Task: estimate the HSE06 result for CdAsP (I2_12_12_1).
Answer: calculated band gap 1.15 eV

Q: What does r2SCAN+U give for Zn4V2O9 (P2_1)?
A: The net magnetization is 0.00 μ_B/atom.

Task: estimate the r2SCAN+rVV10 result for KZn4As2P (P4/mmm).
Answer: net magnetization 0.00 μ_B/atom

Task: estimate the r2SCAN result for ZrAuCd (P6_3/mmc).
Answer: V/N 19.9 Å³/atom